Within DFT-PBEsol, B3P2As (I-4m2) (+1% uniaxial strain along [100]) is found to have a frequency of the lowest Γ-point optical mode (negative values denote imaginary frequencies) of 208.7 1/cm. ordered GaP0.8As0.2 (No. 119) was studied in GFN1-xTB (tight binding), where its frequency of the lowest Γ-point optical mode (negative values denote imaginary frequencies) equals 60.48 1/cm. Within MACE-MPA-0+D3(BJ) (machine-learned potential), Li2TaPO6 (R-3) is found to have a frequency of the lowest Γ-point optical mode (negative values denote imaginary frequencies) of 84.87 1/cm. Within PET-OMat-S (machine-learned potential), IrPt3Ge4 (No. 6) is found to have a frequency of the lowest Γ-point optical mode (negative values denote imaginary frequencies) of 46.73 1/cm. HfSiSe (P4/nmm) (+2% biaxial strain in the (001) plane, other dimensions held) was studied in DFT-PBEsol, where its frequency of the lowest Γ-point optical mode (negative values denote imaginary frequencies) equals 87.91 1/cm. Within PBE+D3(BJ), zirconium disulphide (No. 164) (-1% isotropic strain within the (0001) plane) is found to have a frequency of the lowest Γ-point optical mode (negative values denote imaginary frequencies) of 158.0 1/cm and an orientationally averaged electronic relative permittivity ε_r,∞ of 10.54. In the lab, unstrained ZrS2 (CdI2 type, P-3m1) shows an electronic permittivity of 9.23 (in the basal plane, 298 K, infrared reflectance). Zn3SeTe2 (No. 21) was studied in PET-OMat-S (machine-learned potential), where its frequency of the lowest Γ-point optical mode (negative values denote imaginary frequencies) equals 51.45 1/cm. Within DFT-PBEsol, ordered Hf0.25Zr0.75O2 (No. 111) is found to have a frequency of the lowest Γ-point optical mode (negative values denote imaginary frequencies) of 98.52 1/cm. Within GFN1-xTB (tight binding), Ga4P2AsSb (No. 8) is found to have a frequency of the lowest Γ-point optical mode (negative values denote imaginary frequencies) of 37.63 1/cm. Within PET-OMat-S+D3(BJ) (machine-learned potential), In3P2As (No. 156) (-0.75% isotropic strain within the (0001) plane) is found to have a frequency of the lowest Γ-point optical mode (negative values denote imaginary frequencies) of 39.01 1/cm. Within PET-MAD-S 1.6 (machine-learned potential), wurtzite aluminium nitride (+2% [11-20] uniaxial strain, lateral dimensions fixed) is found to have a frequency of the lowest Γ-point optical mode (negative values denote imaginary frequencies) of 248.8 1/cm. A 2D sheet of SnSSe was studied in DFT-PBE, where its frequency of the lowest Γ-point optical mode (negative values denote imaginary frequencies) equals -99.86 1/cm.